Calculated properties

ordered Cs0.5Rb0.5NiCl3 (P-6m2, no. 187) by LDA (remark: doubtful: it includes the strain energy of another functional's geometry) → ΔH_mix relative to CsNiCl3 (P63/mmc) and RbNiCl3 (P63/mmc) 2.704 meV per atom
Pd2Rh, (0001) thin film, t_film ≈ 14 Å, surface ∥ parent {111}_cubic by PBEsol → mean density of states in a window of roughly ±0.2 eV centred on EF 2.148 states/eV per atom
MoAlB MAB phase (Cmcm), (001) surface, 4.6 Å film by MACE-MPA-0 (machine-learned potential) → surface energy σ 2.57 J m⁻²
rutile titanium dioxide, nitrogen at the oxygen position (N_O), -1.2% biaxial strain in the (001) plane, 1/16 doping by PBEsol → cell parameter a 4.539 angstrom, c 2.979 angstrom, average nearest-neighbor distance at the 3-coordinate dopant site 1.972 angstrom, change in cell volume per atom 0.429 %
Mg6SiSn2 (Immm, no. 71) by LDA (remark: doubtful: it includes the strain energy of another functional's geometry) → ΔEf -0.15 eV/atom
ordered WTe0.25Se1.75, two-dimensional (2D) nanosheet by PBE (remark: doubtful: it includes the strain energy of another functional's geometry) → mixing energy relative to isostructural WTe2 and WSe2 sheets -2.873 meV per atom
ScAlN2 (R-3m), (11-20) surface, 9.1 Å film by PBEsol → surface energy σ 2.81 J m⁻²
MnS (Fm-3m), (110) surface, 8.5 Å film by LDA → surface energy σ 1.02 J m⁻²
Nb3Hf5C8 (P4/mmm, no. 123) by PBEsol → ΔEf -0.88 eV/atom
ordered In0.25Ga0.25Al0.5P (Cm, no. 8) by MACE-MPA-0 (machine-learned potential) → cell volume per atom 22.2 A^3/atom
3R-copper gallium oxide(11-20) surface, slab thickness = 5.9 Å by r2SCAN → surface energy σ 1.12 J m⁻²
MoSi2C3 (P3m1), Al substituting for Si (site 2 of 4), 1 in 16 by PBE → substitution energy E_sub 0.86 eV